DFT results

Compound & Symmetry & System & Method & Remark & Result \\
\hline
TiN(001)/a-HfO$_2$/TiN(001) MIM structure with 5.2 added oxygen atoms per nm² & - & Hf atom (bonded to 8 O at 2.07 to 2.42 Å; 3.3 Å into the amorphous HfO2 from the electrode's outer plane) in a stack & r2SCAN meta-GGA & one small model of the interface; the stack has a lower, rebuilt form & ground-state Bader charge of Hf 2.76 e; number of screening electrons drawn onto the core-hole atom in states within roughly 1 eV of the Fermi energy 0.27 \\
HZO (HfZrO$_4$) & No. 7 & pair made of an O monovacancy and interstitial H, polar orthorhombic phase, Hf and Zr in alternate (001) planes, charge -3, on the O site with 2 Zr at 2.04 to 2.16 Å and 1 Hf at 2.13 Å, atom: Hf with 1 H at 2.04 Å and 6 O at 2.04 to 2.22 Å, 2.0 Å from the defect & r2SCAN meta-GGA & - & ground-state Bader charge of Hf 2.58 e; shift in the QTAIM atomic charge of Hf from its value in the defect-free crystal -0.08 e \\
junction of amorphous HfO$_2$ and amorphous SiO$_2$ between TiN(001) slabs with its oxygen content raised by 1.7 atoms per square nanometer & - & Hf atom (bonded to 5 O at 2.00 to 2.28 Å and 1 N at 2.12 Å; bonded to the added N; 2.9 Å into the amorphous HfO2 from the electrode's outer plane) at interstitial N (2.1 Å into the amorphous HfO2 from the electrode's outer plane) in a stack & r2SCAN meta-GGA & one small model of the interface; includes a wider rearrangement of the stack & ground-state Bader charge of Hf 2.67 e; number of screening electrons drawn onto the core-hole atom in states within roughly 1 eV of the Fermi energy 0.27 \\
pristine TiN (100) facet & - & Hf atom (in C9H24HfN3; bonded to 3 N, and to N of the surface) of the adsorbed product of the step Hf(NEtMe)4 → Hf(NEtMe)3* + NEtMe*, coverage 0.86 per nm² & r2SCAN on r2SCAN+rVV10 geometries & the product may have lower forms & ground-state Bader charge of Hf 2.18 e; final-state Bader charge of Hf, including the core-hole charge 1.93 e; adsorbate Bader electron gain in the core-hole state (overstates charge transfer) 1.07 \\